DFT results

| formula | symmetry | system | functional | remark | principal ²⁷Al hyperfine coupling of smallest magnitude [MHz] | intermediate-magnitude principal value of the ²⁷Al hyperfine tensor [MHz] | largest-magnitude principal value of the ²⁷Al hyperfine tensor [MHz] |
|---|---|---|---|---|---|---|---|
| α-Al2O3 | R-3c | interstitial Mo, charge +1, spin 1/2, about Ci symmetry, nucleus: Al with 6 O at 1.84 to 1.98 Å, 3.69 Å from the atom with the most spin, mean of 2 alike | DFT-HSE06 | the isotropic part lacks core polarization | 2.55 | 2.62 | 4.23 |